- a-SiO2 with a surface OH coverage of 4.1 per nm², reaction [C2H2N3]* + HfCp(NMe2)3 → NMe2* + [C2H2N3]Hf(C5H5)(NMe2)2 (HfCp(NMe2)3 = (cyclopentadienyl)tris(dimethylamido)hafnium) at a full inhibitor layer of 1,2,4-triazole (bound by triazole + OH* → C2H2N3* + H2O; 3.4 per nm²), less one molecule per cell,, 1.45 nm² periodic slab, gas held at 10 Pa: transition-state theory on HSE06-D3(BJ)//r2SCAN+rVV10 (remark: not checked against measurements; a higher saddle may lie on the way; an unconfirmed saddle; one patch of a glass that a learned potential made; the by-product is still bonded; the slab has a lower form; with estimated vibrations) log10 of the site-normalised net rate (s⁻¹) at 150 °C, parallel reactions not considered -2.1, log10 of the site-normalised net rate (s⁻¹) at 250 °C, parallel reactions not considered -2.5, log10 of the site-normalised net rate (s⁻¹) at 350 °C, parallel reactions not considered -2.7
- pristine TiN(100), reaction [Cl]* + Ru(EtCp)2 → EtCp* + [Cl]Ru(EtCp) (Ru(EtCp)2 = bis(ethylcyclopentadienyl)ruthenium) at a full inhibitor layer of dichlorodimethylsilane (bound by SiMe2Cl2 → SiC2H6Cl* + Cl*; 1.7 per nm²), 1.78 nm² periodic slab, gas held at 10 Pa: transition-state theory on optB88-vdW//r2SCAN+rVV10 (remark: not checked against measurements; no saddle was found; the products lie above the transition state; with estimated vibrations) log10 of the site-normalised net rate (s⁻¹) at 150 °C, parallel reactions not considered -31.7, log10 of the site-normalised net rate (s⁻¹) at 250 °C, parallel reactions not considered -25.1, log10 of the site-normalised net rate (s⁻¹) at 350 °C, parallel reactions not considered -20.7
- a-Al2O3 with a surface OH coverage of 7.2 per nm², reaction O-H* + Hf(NMe2)4 → O-Hf(NMe2)3* + HNMe2 (Hf(NMe2)4 = tetrakis(dimethylamido)hafnium) at a full inhibitor layer of ethanol (bound by EtOH + OH* → C2H5O* + H2O; 5.4 per nm²), less one molecule per cell,, 1.11 nm² periodic slab, gas held at 10 Pa: transition-state theory on optB88-vdW//r2SCAN+rVV10 (remark: not checked against measurements; from a constrained structure, not a true saddle; one patch of a glass that a learned potential made; the slab has a lower form; with estimated vibrations) log10 of the site-normalised net rate (s⁻¹) at 150 °C, parallel reactions not considered -9.2, log10 of the site-normalised net rate (s⁻¹) at 250 °C, parallel reactions not considered -8.5, log10 of the site-normalised net rate (s⁻¹) at 350 °C, parallel reactions not considered -8.0
- Cu2O(100) with a bridging OH density of 5.6 nm⁻², as a model of the native oxide on Cu, reaction [C2H5O]* + Hf(NMe2)4 → NMe2* + [C2H5O]Hf(NMe2)3 (Hf(NMe2)4 = tetrakis(dimethylamido)hafnium) at a full inhibitor layer of ethanol (bound by EtOH + OH* → C2H5O* + H2O; 5.6 per nm²), less one molecule per cell,, 1.43 nm² periodic slab, gas held at 10 Pa: transition-state theory on rev-vdW-DF2//r2SCAN+rVV10 (remark: not checked against measurements; from a constrained structure, not a true saddle; in the adsorbed product the ligand only bridges to the surface; other bonds change too; with estimated vibrations) log10 of the site-normalised net rate (s⁻¹) at 150 °C, parallel reactions not considered -33.3, log10 of the site-normalised net rate (s⁻¹) at 250 °C, parallel reactions not considered -28.2, log10 of the site-normalised net rate (s⁻¹) at 350 °C, parallel reactions not considered -24.7
- amorphous Si3N4 surface with 4.3 NH2 nm⁻² and 4.3 NH nm⁻², reaction N-H* + Hf(NMe2)4 → N-Hf(NMe2)3* + HNMe2 (Hf(NMe2)4 = tetrakis(dimethylamido)hafnium) at a full inhibitor layer of butylamine (bound by BuNH2 → C4H11N*; 1.7 per nm²), 1.16 nm² periodic slab, gas held at 10 Pa: transition-state theory on r2SCAN+rVV10 (remark: not checked against measurements; its edge-sharing tetrahedra may be unusually reactive; one patch of a glass that a learned potential made; the reference layer relaxed to a lower form; the slab has a lower form; with estimated vibrations) log10 of the site-normalised net rate (s⁻¹) at 150 °C, parallel reactions not considered 2.2, log10 of the site-normalised net rate (s⁻¹) at 250 °C, parallel reactions not considered 0.4, log10 of the site-normalised net rate (s⁻¹) at 350 °C, parallel reactions not considered -0.7
- bare W(110), reaction HfCp(NMe2)3 → C11H22HfN3* + H* (by C-H scission; HfCp(NMe2)3 = (cyclopentadienyl)tris(dimethylamido)hafnium) at a full inhibitor layer of isopropanol (bound by iPrOH → C3H7O* + ½ H2; 4.0 per nm²), less one molecule per cell,, 1.48 nm² cell, gas at 10 Pa: transition-state theory on rev-vdW-DF2//r2SCAN+rVV10 (remark: not checked against measurements; a structure isn't fully relaxed; an unconfirmed saddle; assumes that the H is carried off; with estimated vibrations) log10 of the site-normalised net rate (s⁻¹) at 150 °C, parallel reactions not considered -11.7, log10 of the site-normalised net rate (s⁻¹) at 250 °C, parallel reactions not considered -10.9, log10 of the site-normalised net rate (s⁻¹) at 350 °C, parallel reactions not considered -10.2
- bare Cu(111), reaction Si2Cl6 → Si2Cl5* + Cl* at a full inhibitor layer of butanethiol (bound by BuSH → C4H9S* + ½ H2; 6.1 per nm²), 1.48 nm² cell, gas at 10 Pa: transition-state theory on rev-vdW-DF2//r2SCAN+rVV10 (remark: not checked against measurements; a surface atom is drawn up, over an unknown barrier; from a constrained structure, not a true saddle; its electronic state is in doubt; the final products' energy is unknown; with estimated vibrations) log10 of the site-normalised net rate (s⁻¹) at 250 °C, parallel reactions not considered -46.8, log10 of the site-normalised net rate (s⁻¹) at 400 °C, parallel reactions not considered -36.4, log10 of the site-normalised net rate (s⁻¹) at 550 °C, parallel reactions not considered -29.7
- a-HfO2 with a surface OH coverage of 6.7 per nm², reaction [C2H3O2]* + Ru(tmm)(CO)3 → [C2H3O2]Ru(tmm)(CO)2* + CO (Ru(tmm)(CO)3 = tricarbonyl(trimethylenemethane)ruthenium) at a full inhibitor layer of acetic acid (bound by AcOH + OH* → C2H3O2* + H2O; 6.7 per nm²), less one molecule per cell,, 1.19 nm² periodic slab, gas held at 10 Pa: transition-state theory on optB88-vdW//r2SCAN+rVV10 (remark: not checked against measurements; an unconfirmed saddle; one patch of a glass that a learned potential made; with estimated vibrations) log10 of the site-normalised net rate (s⁻¹) at 150 °C, parallel reactions not considered -13.2, log10 of the site-normalised net rate (s⁻¹) at 250 °C, parallel reactions not considered -10.8, log10 of the site-normalised net rate (s⁻¹) at 350 °C, parallel reactions not considered -9.1